[r²SCAN+rVV10] 1T-hafnium disulfide in #164, Pd(Hf) center: nearest-neighbour Pd–S distance, charge state 0 = 2.44 angstrom, distance of the Pd atom from the lattice site, charge 0 = 0.01 angstrom, nearest-neighbour Pd–S distance, charge state -1 = 2.43 angstrom, distance of the Pd atom from the lattice site, charge -1 = 0.00 angstrom, nearest-neighbour Pd–S distance, charge state -2 = 2.42 angstrom, distance of the Pd atom from the lattice site, charge -2 = 0.04 angstrom